1. BeCd3Te3Se (#160): BEEF-vdW hole conductivity effective mass (directional harmonic mean) 0.303 m₀, VRH shear modulus G 16.28 GPa, isotropic Young's modulus in the Voigt–Reuss–Hill (VRH) scheme 42.90 GPa, frequency of the highest optical mode at Γ in the computed cell 392.0 1/cm, energy of mixing ΔE_mix (reference states: BeCd3Se4 and BeCd3Te4, both in space group P-43m) 10.89 meV/atom, ν_VRH 0.318
2. SrPbSe2 (#123): r²SCAN hole conductivity effective mass (directional harmonic mean) 0.163 m₀
3. Ba2ZnO2Br2 (C2/m): r²SCAN (remark: doubtful: two programs disagree under PBEsol) hole conductivity effective mass (directional harmonic mean) 3.020 m₀
4. Tl2NbIO6 (#160): BEEF-vdW hole conductivity effective mass (directional harmonic mean) 0.868 m₀, elastic stiffness coefficient c11 64.90 GPa, elastic stiffness coefficient c12 32.08 GPa, elastic stiffness coefficient c13 8.85 GPa, elastic stiffness coefficient c33 52.44 GPa, elastic stiffness coefficient c44 4.83 GPa
5. Mg4MoTeO10 (Amm2): HSEsol hole conductivity effective mass (directional harmonic mean) 1.925 m₀, frequency of the highest optical mode at Γ in the computed cell 889.5 1/cm
6. Tl2ZrCl4I2 (C2/m): GGA-PBEsol hole conductivity effective mass (directional harmonic mean) 0.640 m₀, VRH shear modulus G 4.85 GPa, isotropic Young's modulus in the Voigt–Reuss–Hill (VRH) scheme 12.92 GPa, frequency of the highest optical mode at Γ in the computed cell 307.0 1/cm, ν_VRH 0.331, polycrystalline longitudinal elastic wave velocity v_l 1.917 km s⁻¹
7. CsRbS2 (Imm2): GGA-PBEsol hole conductivity effective mass (directional harmonic mean) 2.135 m₀, VRH shear modulus G 4.66 GPa, isotropic Young's modulus in the Voigt–Reuss–Hill (VRH) scheme 12.64 GPa, ν_VRH 0.356, polycrystalline longitudinal elastic wave velocity v_l 2.619 km s⁻¹
8. BeMgSe2 (P-4m2): LDA hole conductivity effective mass (directional harmonic mean) 0.438 m₀, VRH shear modulus G 26.59 GPa, isotropic Young's modulus in the Voigt–Reuss–Hill (VRH) scheme 70.19 GPa, elastic stiffness coefficient c11 110.3 GPa, elastic stiffness coefficient c12 26.24 GPa
9. Li2SrSnTe4 (#121): GGA-PBEsol hole conductivity effective mass (directional harmonic mean) 0.422 m₀, VRH shear modulus G 12.32 GPa, isotropic Young's modulus in the Voigt–Reuss–Hill (VRH) scheme 32.14 GPa, elastic stiffness coefficient c11 50.61 GPa, elastic stiffness coefficient c12 21.63 GPa, elastic stiffness coefficient c13 18.81 GPa
10. Cu6TaVTe8 (#115): LDA+U hole conductivity effective mass (directional harmonic mean) 0.373 m₀
11. Cd3Pb2STe4 (#160): r²SCAN hole conductivity effective mass (directional harmonic mean) 0.376 m₀
12. Ga2S5 (#12): rVV10 hole conductivity effective mass (directional harmonic mean) 0.973 m₀, VRH shear modulus G 14.65 GPa, isotropic Young's modulus in the Voigt–Reuss–Hill (VRH) scheme 36.67 GPa, frequency of the highest optical mode at Γ in the computed cell 389.8 1/cm, ν_VRH 0.252
13. AlHfTaO6 (#102): TM hole conductivity effective mass (directional harmonic mean) 1.911 m₀
14. ordered Mg0.25Cd0.5Hg0.25Te (#121): r²SCAN hole conductivity effective mass (directional harmonic mean) 0.236 m₀
15. Mo2O2BrCl7 (P1): HSE06+D3(BJ) (remark: doubtful) hole conductivity effective mass (directional harmonic mean) 6.387 m₀
16. NaGaIn2F6 (#166): GGA-PBEsol hole conductivity effective mass (directional harmonic mean) 1.867 m₀, VRH shear modulus G 11.94 GPa, isotropic Young's modulus in the Voigt–Reuss–Hill (VRH) scheme 33.11 GPa, ν_VRH 0.387, polycrystalline longitudinal elastic wave velocity v_l 3.631 km s⁻¹